Task: estimate the rev-vdW-DF2 result for the band of the Mo-N stretch of N bonded to Mo and Si (mixed with the twist of NH2 bonded to two Si; Si-N stretch of N bonded to Mo and Si; one mode per cell) at the reacting site after the step N-MoF5* + N2H4 → N-MoF4(NHNH2)* + HF (earlier: MoF6 binds at N-H and loses F as HF; one surface proton had also moved) on β-Si₃N₄(0001) with NH₂ and NH coverages of 6.0 and 6.0 nm⁻² (cell area 1.5 nm²) (remark: such values missed their lab check in r2SCAN+rVV10; the product may have lower forms).
Answer: ν̃_harm 1065 cm⁻¹

Task: estimate the r2SCAN+rVV10 result for the etch step (*O)2SiF2 + H(g) → (*O)SiF2• + *OH (H• breaking the Si-O back bond, from the O side) on amorphous SiO₂ with an areal fluorine density of 4.1 atoms/nm² (initial bond lengths of one Si at the site: Si–F 1.56, 1.58 Å and Si–O 1.60, 1.61 Å, 1.61 Å bond cleaved, 1.45 nm² cell) (remark: not checked against measurements; one patch of a glass that a learned potential made; one site of one small amorphous model; the surface is metastable, as it has a lower form).
Answer: reactant adsorption energy (negative if bound) -0.03 eV

Q: What does optB86b-vdW on r2SCAN geometries give for Ir impurity in tantalum carbide (TaC) [Fm3̄m, cubic] (rich limits from the elemental reference phases or the onset of spontaneous vacancy formation, neglecting secondary compound phases) (remark: the same calculation in r2SCAN missed its lab check)?
A: The equilibrium activation energy for diffusion by the Ta vacancy mechanism, relative to its most stable site (Ta-rich limit) is 7.45 eV, the equilibrium activation energy Q for diffusion via C vacancies in the Ta-rich limit, measured from its lowest-energy site is 3.65 eV, the equilibrium activation energy Q for diffusion via Ta vacancies in the C-rich limit, measured from its lowest-energy site is 6.85 eV and the equilibrium activation energy for diffusion by the C vacancy mechanism, relative to its most stable site (C-rich limit) is 5.44 eV.

Task: estimate the ωB97X-D3(BJ) result for the transition state of the gas-phase protolysis SiH2I2 + CH3C(O)OH → SiH2IOC(CH3)(O) + HI (singlet path).
Answer: incipient H–I bond distance 2.37 Å and Mayer bond order (MBO) of the H–I bond being formed 0.20

Task: estimate the r2SCAN+rVV10//rev-vdW-DF2 result for Ni(CH₂CHCH₂)₂* → Ni(CH₂CHCH₂)(CH₂CCH₂)* + H* on Ni-precovered, Si-terminated NiSi₂(111) (15.6 Ni/nm²) (surface cell area 1.15 nm²) (remark: the same calculation in rev-vdW-DF2 missed its lab check on clean surfaces' barriers; it binds differently on the clean surface).
Answer: TS energy shift, covered minus clean surface, gas-referenced -0.22 eV

Q: What does ωB97X-D3(BJ) give for the gas-phase ScHBr₂···AlH₃ adduct formed prior to ligand exchange to ScH₂Br and AlH₂Br (multiplicity: singlet)?
A: The scandium–bromine distance for the bond that the reaction cleaves is 2.41 Å, the bond order (Mayer) of the Sc–Br bond broken on going from reactants to products is 1.12, the aluminum–hydrogen distance for the bond that the reaction cleaves is 1.72 Å, the bond order (Mayer) of the Al–H bond broken on going from reactants to products is 0.49, the Sc–H separation for the bond created by the reaction is 1.94 Å and the Mayer bond order (MBO) of the Sc–H bond created during the reaction is 0.47.

Task: estimate the r2SCAN+rVV10 result for a single Cu adatom at an A step (with a square microfacet) of Zr(0001) (remark: this method missed its lab check on metal adatoms; the slab's magnetism may be an artefact).
Answer: E_ads(step foot) relative to the gas-phase atom (negative = exothermic) -4.371 eV

Q: What does r²SCAN give for a Zn atom (bonded to 5 O at 1.95 to 2.38 Å) in non-crystalline In–Ga–Zn oxide with [In]:[Ga]:[Zn] = 5:1:6 (pristine, quenched model 7) (remark: such values missed their lab check; a learned potential made the glass)?
A: The ⁶⁷Zn quadrupolar coupling constant C_Q is -14.8 MHz and the asymmetry η_Q of the quadrupole coupling tensor is 0.63.

Task: estimate the rev-vdW-DF2 result for the reaction Mo((CH3)3CN)2Cl2* + H* → Mo((CH3)3CN)2Cl* + HCl* on Mo(110) precovered with 11.4 H per nm² (1.75 nm² cell) (remark: this method missed its lab check on clean surfaces' barriers; only an estimate, as no saddle converged).
Answer: reaction barrier referenced to the separately adsorbed reactants 2.75 eV

Task: estimate the TASK result for a normal Ge–Ge bond with one extra O near the interface of Ge(001) with nitrided GeO₂ (1.1 Å on the germanium side of interface no. 2) (remark: one site in one model; one charge is only metastable; the defect moves or rebonds away from this site; its rebonding leaves an atom further out short of a bond; the same calculation in HSE06 missed its lab check).
Answer: thermodynamic transition level ε(+2/0) relative to the Ge valence band maximum -0.73 eV

Task: estimate the r2SCAN+rVV10 result for wurtzite ZnO co-doped with Na (25% of cation sites) and In (25% of cation sites) (fully relaxed Zn₂₄Na₁₂In₁₂O₄₈ supercell, one special quasi-random structure) (remark: not checked against measurements).
Answer: a-axis length 3.460 Å and unit-cell parameter c 5.024 Å

Task: estimate the HSE06 result for a fluorine-on-oxygen substitution neighboring a gallium-on-zirconium substitution in baddeleyite (ZrO₂) (charge +1, spin 1/2, on the O site with 3 Zr at a mean 2.09 Å, about C1 symmetry, nucleus: O with 3 Zr at 2.04 to 2.19 Å, 2.8 Å from the atom with the most spin) (remark: a lower, rearranged state exists; the sign means little, as η is near 1).
Answer: ¹⁷O quadrupolar coupling constant C_Q 1.02 MHz and asymmetry of the EFG tensor 0.94

Task: estimate the r²SCAN result for near-interface O interstitial in the o-Hf₀.₅Zr₀.₅O₂(100)/a-Al₂O₃ stack (host a-Al₂O₃, depth from interface 1: 4.1 Å, bonded neighbors: 3 Al at q = 0, 3 Al at q = -2) (remark: one site in one model; the defect moves or rebonds away from this site; the same calculation in HSE06 missed its lab check).
Answer: (0/-2) charge transition level above the VBM of orthorhombic Hf₀.₅Zr₀.₅O₂ 1.44 eV

Task: estimate the r²SCAN result for an O atom (bonded to 4 In; 3.13 Å from the defect) at an O vacancy holding two H (charge 0; as two H on metals; the missing O was bonded to 3 In and 1 Ga; nearest metals In at 2.1 Å, Ga at 2.2 Å, In at 2.3 Å, In at 2.4 Å and In at 3.3 Å) in amorphous In-Ga mixed oxide with a molar In-to-Ga ratio of 3:1 (remark: not checked against measurements; a learned potential made the glass; with the core hole its sign may differ).
Answer: O 1s binding energy shift without final-state effects, relative to the O average in the defect-free film -0.26 eV and initial-state oxygen 1s core-electron binding energy minus that of the same atom without the defect 0.03 eV

Task: estimate the GGA-PBEsol result for antipolar o-ZrO₂ (Pbca) with 6.25% Ga cation substitution compensated by 1.56% vacancies on the O sublattice (in-plane lattice fixed to the polar phase's (001) plane at +3% biaxial strain, most stable orientation of this phase, one Zr₃₀Ga₂O₆₃ special quasirandom structure) (remark: not checked against measurements).
Answer: smallest pseudocubic lattice constant 4.889 Å, intermediate axis length of the pseudocubic unit cell 5.192 Å and longest pseudocubic lattice constant 5.405 Å

Q: What does GGA-PBEsol give for the band of the Al-N stretch of NH2 bonded to Al (mixed with the rock of NH2 bonded to Al; motion of the slab's own bonds; 4 modes per cell) at the reacting site before the step N-H* + Hf(NEtMe)4 → N-Hf(NEtMe)3* + HNEtMe on AlN(10-10), with one NH2 on each top Al and one H on each top N (0.9 nm² cell)?
A: The mean bond distance of the stretching bonds is 1.843 Å.

Q: What does PBEsol on rescaled r2SCAN geometries give for B trapped at a vacancy of C in Ta2AlC [P63/mmc] (B next to 6 Ta, including the vacancy's formation, B taken from α-rhombohedral B, removed C referred to the pure element) (remark: not checked against measurements)?
A: The E_sol (no ZPE) is 0.22 eV.

Q: What does optB86b-vdW on r2SCAN geometries give for Re impurity in ruthenium silicide (RuSi) [Pm3̄m, cubic] (rich limits from the elemental reference phases or the onset of spontaneous vacancy formation, neglecting secondary compound phases) (remark: the same calculation in r2SCAN missed its lab check; may not be converged with the cell's size; this route is in doubt)?
A: The equilibrium activation energy Q for diffusion via Si vacancies in the Ru-rich limit, measured from its lowest-energy site is 4.41 eV and the equilibrium activation energy for diffusion by the Si vacancy mechanism, relative to its most stable site (Si-rich limit) is 6.22 eV.

Task: estimate the rev-vdW-DF2 result for N₂O* → NO* + N* on Ru(0001) with 1.3 2,4-dimethylpentadienyl ligands per nm² preadsorbed (1.59 nm² cell, dmpd: 2,4-dimethylpentadienyl) (remark: not checked against measurements).
Answer: surface reaction energy ΔE, each adsorbate in its own cell -2.11 eV

Task: estimate the HISS result for a near-interface Ga dangling bond (3 × N back bonds) with SH added, SiO₂ on polar GaN faces (0.7 Å deep in GaN, interface 1, Ga-face (0001) GaN/SiO₂) (remark: one site in one model; a lower structure may be missing; the passivant also bonds to other atoms; a nearby site is lower; a lower state of another sort isn't counted; its depth differs with its charge; the same calculation in HSE06 missed its lab check).
Answer: thermodynamic charge transition level ε(+2/0) referenced to the GaN valence band maximum 1.49 eV

Task: estimate the HSE06 result for an indium-on-hafnium substitution neighboring a lanthanum-on-hafnium substitution in monoclinic HfO₂ (charge -1, spin 1/2, about C1 symmetry, nucleus: Hf with 7 O at 2.01 to 2.34 Å, 2.17 Å from the atom with the most spin) (remark: this charge is never the stable one; the isotropic part lacks core polarization).
Answer: ¹⁷⁷Hf HFC principal value A_ii (lowest in magnitude) -24.1 MHz, ¹⁷⁷Hf principal hyperfine coupling constant (middle by magnitude) -25.3 MHz and principal component of A(¹⁷⁷Hf) with the largest absolute value -27.1 MHz

Task: estimate the r²SCAN result for a native phosphorus interstitial in zinc-blende InP [F4̄3m, cubic] (charge -1, C2 symmetry, local vibrational mode: the 3rd highest of 4 found about its light atoms, in a phonon gap) (remark: may depend on the cell's size and k-points).
Answer: angle of the mode eigenvector to a ⟨111⟩ axis at the defect's phosphorus atom 6 deg

Task: estimate the PBEsol on HSE06 geometries result for an oxygen-on-phosphorus substitution neighboring a silicon-on-gallium substitution in 3C-GaP (charge -1, spin 1/2, about C1 symmetry, nucleus: O with 1 Si at 1.60 Å and 1 Ga at 1.94 Å, part of the defect, 2.87 Å from the atom with the most spin) (remark: this charge is never the stable one; rough, as it's sensitive to the k-mesh).
Answer: ¹⁷O hyperfine coupling (A_xx + A_yy + A_zz)/3 -12.3 MHz and A_dip(¹⁷O) (A∥ = A_iso + 2A_dip) -2.46 MHz

Q: What does HSE06 give for an O atom (bonded to 1 C at 1.41 Å and 1 Si at 1.64 Å with an angle of 133°; bonded to the added C; 0.3 Å into the amorphous SiO2 from the interface) at C on Si's site (charge 0; 0.9 Å into the 4H-SiC from the interface) in a stack of SiO₂ (nitrided) on SiC (4H polytype, (112̄0) plane) (remark: one small model of the interface)?
A: The O IAO charge (ground state) is -0.66 e.